DFT results

amorphous InGaZnO₄ with a low mass density of 5.53 g cm⁻³, In atom (bonded to 6 O at 2.08 to 2.37 Å), defect-free, melt-quenched sample 7 by HSE06 on r2SCAN geometries (remark: such values missed their lab check, which had only other elements; a learned potential made the glass) => ¹¹⁵In NMR quadrupolar coupling parameter C_Q -299 MHz